monoclinic ZrO2 [P21/c, monoclinic], Zr-site Si complexed with the H interstitial (Si_Zr–H_i), charge +1, atom: Zr with 7 O at 2.03 to 2.52 Å, 3.1 Å from the defect by PBEsol ΔSCF on r2SCAN geometries (remark: such values missed their lab check, which had only other elements) → core-level Zr 3d binding-energy shift (relative to the perfect crystal) 0.53 eV